DFT results

| crystal | symmetry | case | method | remark | result |
|---|---|---|---|---|---|
| near-interface nitrogen vacancy in a-Al₂O₃/a-Si₃N₄ | - | at a depth of 3.1 Å in amorphous Si₃N₄ from interface 2, 3-fold coordinated by Si | TASK | one site in one model; not converged with the cell's size; the same calculation in HSE06 missed its lab check | defect level (+1/-1) above EV of a-Si₃N₄ 2.44 eV |
| Os | P63/mmc | C migration by the interstitial mechanism | RPBE on rescaled r²SCAN geometries | the same calculation in r2SCAN missed its lab check on diffusivities | classical migration barrier in the [001] direction (no zero-point correction) 1.35 eV; migration energy Em along [001] including r2SCAN ZPE 1.35 eV |
| theta-aluminium oxide | - | interstitial Zr (Zrᵢ) diffusion, path: the lowest for long-range travel along one line, charge +2 | DFT-r2SCAN | not checked against measurements | migration energy 1.75 eV |
| a-In-Zn-O (cation ratio In:Zn = 1:5) | - | In atom (with a share of the trapped electrons; neighbours O at 2.13, 2.29 and 2.35 Å; nearest metal Zn at 2.95 Å; 1.5 Å from the defect) at an O vacancy (charge 0; the missing O was bonded to 2 In and 2 Zn; nearest metals In at 1.5 Å, Zn at 2.0 Å, In at 2.5 Å, Zn at 2.5 Å and Zn at 3.3 Å) | DFT-r2SCAN | a learned potential made the glass; includes a lasting rearrangement of the glass | s-electron gain inside the atomic sphere vs. the same atom with no defect 0.24 |